First-principles data

When In$_{3}$O$_{3}$(BO$_{3}$) (No. 8) is calculated with r²SCAN, the formation energy is -1.96 eV/atom.

When Nb$_{2}$Ru$_{6}$B (No. 225) is calculated with r2SCAN+rVV10, the cell volume per atom is 13.6 Å³/atom.